Calculated properties

At the DFT-HSE06 level, O interstitial (O_i) near the interface, m-HfO2(001) on a-SiO2 (0.3 Å into the monoclinic HfO2 from interface 2, bonded to 2 O at charge +2, bonded to 2 Hf + 1 Si at charge -2) (remark: one site in one model; a metastable level; this method missed its lab check; includes rebonding) shows an ε_vert(-1→0) − E_VBM(monoclinic HfO2) of 0.31 eV, a reorganisation energy released in charge state 0 after vertical charge transition from -1 of 2.50 eV and a ΔQ between the relaxed geometries of charge states 0 and -1 of 5.1 amu^½ Å.